First-principles data

HfPtO4 (I41md)
functional: r2SCAN
lowest optical phonon frequency at Γ (imaginary shown as negative): 87.25 cm^-1